DFT results

crystal & system & theory & remark & result \\
\hline
amorphous GaZnO_x (Ga/Zn = 1/5) & Zn atom (bonded to 3 O; to 4 O without the defect; 3.59 Å from the defect) at interstitial H (charge -1; as H on metal; nearest metals Zn at 1.6 Å, Zn at 1.7 Å, Zn at 3.1 Å, Zn at 3.5 Å and Ga at 3.5 Å) & HSE06 on r2SCAN geometries & such values missed their lab check; a learned potential made the glass; usually not the lowest form at this charge; includes a lasting rearrangement of the glass & zinc-67 quadrupolar coupling C_Q 53.7 MHz \\
amorphous InZnO_x (In/Zn = 1/2) & Zn atom (bonded to 4 O; 2.67 Å from the defect) at interstitial H (charge +1; as a hydroxyl; nearest metals Zn at 2.5 Å, Zn at 2.6 Å, Zn at 2.6 Å, Zn at 2.7 Å and Zn at 2.9 Å) & LAK on r2SCAN geometries & such values missed their lab check; a learned potential made the glass & zinc-67 quadrupolar coupling C_Q 19.6 MHz \\
InGaZnO$_4$ (amorphous) & Zn atom (with a share of the trapped electrons; neighbours O at 1.98 and 2.19 Å; H at 1.70 Å; nearest metal Ga at 2.51 Å; 1.42 Å from the defect) at an O vacancy with one H 2.1 Å away (charge -1; as H on metal; the missing O was bonded to 1 Ga and 2 Zn; the metals nearest to the vacant site are Zn at 1.4 Å, Ga at 1.6 Å, Zn at 2.8 Å, Zn at 3.4 Å and Zn at 3.6 Å) & DFT-r2SCAN & such values missed their lab check; a learned potential made the glass; metals trap two of the electrons, and in HSE06 such forms are almost never as stable as charge +1; the sign means little, as η is near 1 & zinc-67 quadrupolar coupling C_Q 21.5 MHz; η$_Q$ 0.98 \\
amorphous 2:1:3 indium-gallium-zinc oxide & Zn atom (bonded to 3 O; to 4 O without the defect; 1.67 Å from the defect) at an O vacancy holding one H (charge -1; as H on metal; the missing O was bonded to 2 In and 2 Zn; nearest metals Zn at 1.7 Å, In at 1.8 Å, Zn at 2.0 Å, In at 2.4 Å and In at 3.5 Å) & DFT-r2SCAN & such values missed their lab check; a learned potential made the glass; it may ionize in a larger cell; metals trap two of the electrons, and in HSE06 such forms are almost never as stable as charge +1 & zinc-67 quadrupolar coupling C_Q -13.5 MHz; η$_Q$ 0.62 \\
amorphous 10:1:1 indium-gallium-zinc oxide & Zn atom (bonded to 5 O; to 4 O without the defect; 3.98 Å from the defect) at interstitial H (charge -1; as H on metal; nearest metals In at 1.9 Å, In at 2.1 Å, Ga at 2.3 Å, Ga at 2.6 Å and In at 2.8 Å) & LAK on r2SCAN geometries & such values missed their lab check; a learned potential made the glass; usually not the lowest form at this charge & zinc-67 quadrupolar coupling C_Q 23.6 MHz \\
amorphous InZnO_x (In/Zn = 1/5) & Zn atom (bonded to 4 O at 1.98 to 2.13 Å), defect-free, quenched sample 5 & HSE06 on r2SCAN geometries & such values missed their lab check; a learned potential made the glass & zinc-67 quadrupolar coupling C_Q 12.0 MHz \\
amorphous GaZnO_x (Ga/Zn = 2/1) & Zn atom (bonded to 4 O; 3.25 Å from the defect) at interstitial H (charge -1; as a hydroxyl; nearest metals Zn at 2.4 Å, Ga at 2.4 Å, Ga at 2.4 Å, Zn at 2.5 Å and Ga at 2.6 Å) & DFT-r2SCAN & such values missed their lab check; a learned potential made the glass; metals trap two of the electrons; includes a lasting rearrangement of the glass & zinc-67 quadrupolar coupling C_Q -27.0 MHz; η$_Q$ 0.50 \\
amorphous GaZnO_x (Ga/Zn = 1/2) & Zn atom (bonded to 4 O at 1.93 to 1.99 Å), defect-free, quenched sample 3 & DFT-r2SCAN & such values missed their lab check; a learned potential made the glass & zinc-67 quadrupolar coupling C_Q -16.3 MHz; η$_Q$ 0.82 \\
amorphous Ga-Zn oxide (Ga:Zn = 1:1) & Zn atom (bonded to 4 O; 2.99 Å from the defect) at interstitial H (charge +1; as a hydroxyl; nearest metals Zn at 2.4 Å, Ga at 2.4 Å, Zn at 2.4 Å, Ga at 2.6 Å and Zn at 3.0 Å) & HSE06 on r2SCAN geometries & such values missed their lab check; a learned potential made the glass & zinc-67 quadrupolar coupling C_Q 5.7 MHz \\
amorphous InZnO_x (In/Zn = 2/1) & Zn atom (bonded to 4 O at 1.92 to 2.07 Å), defect-free, quenched sample 3 & HSE06 on r2SCAN geometries & such values missed their lab check; a learned potential made the glass & zinc-67 quadrupolar coupling C_Q 21.5 MHz \\
amorphous In-Ga-Zn oxide (In:Ga:Zn = 2:1:2) & Zn atom (bonded to 4 O; 3.62 Å from the defect) at interstitial H (charge +1; as a hydroxyl; nearest metals Ga at 2.5 Å, Ga at 2.5 Å, Zn at 2.6 Å, In at 2.7 Å and In at 2.7 Å) & DFT-r2SCAN & such values missed their lab check; a learned potential made the glass; includes a lasting rearrangement of the glass & zinc-67 quadrupolar coupling C_Q 25.3 MHz; η$_Q$ 0.65 \\
amorphous 1:1:4 indium-gallium-zinc oxide & Zn atom (bonded to 4 O; 3.93 Å from the defect) at an O vacancy (charge +2; the missing O was bonded to 1 In and 2 Zn; nearest metals Zn at 1.9 Å, Zn at 2.2 Å, Zn at 2.6 Å, In at 3.0 Å and In at 3.4 Å) & LAK on r2SCAN geometries & such values missed their lab check; a learned potential made the glass & zinc-67 quadrupolar coupling C_Q -14.0 MHz \\
amorphous 5:1:6 indium-gallium-zinc oxide & Zn atom (bonded to 3 O at 1.82 to 2.06 Å), defect-free, quenched sample 5 & DFT-r2SCAN & such values missed their lab check; a learned potential made the glass; the sign means little, as η is near 1 & zinc-67 quadrupolar coupling C_Q 51.5 MHz; η$_Q$ 0.91 \\
amorphous InZnO_x (In/Zn = 5/1) & Zn atom (bonded to 5 O at 1.93 to 2.14 Å), defect-free, quenched sample 4 & HSE06 on r2SCAN geometries & such values missed their lab check; a learned potential made the glass & zinc-67 quadrupolar coupling C_Q -13.3 MHz \\
amorphous 1:3:6 indium-gallium-zinc oxide & Zn atom (bonded to 4 O; 3.90 Å from the defect) at an O vacancy (charge +2; the missing O was bonded to 1 Ga and 2 Zn; nearest metals Zn at 1.8 Å, Ga at 2.4 Å, Zn at 2.5 Å, Zn at 2.7 Å and Ga at 2.8 Å) & DFT-r2SCAN & such values missed their lab check; a learned potential made the glass; includes a lasting rearrangement of the glass; the sign means little, as η is near 1 & zinc-67 quadrupolar coupling C_Q -18.2 MHz; η$_Q$ 0.98 \\
amorphous In-Ga-Zn oxide (In:Ga:Zn = 1:3:2) & Zn atom (bonded to 4 O; 3.41 Å from the defect) at interstitial H (charge -1; as H on metal; nearest metals In at 1.9 Å, Ga at 1.9 Å, Zn at 2.0 Å, Ga at 3.1 Å and Ga at 3.3 Å) & DFT-r2SCAN & such values missed their lab check; a learned potential made the glass; usually not the lowest form at this charge & zinc-67 quadrupolar coupling C_Q 25.2 MHz; η$_Q$ 0.67 \\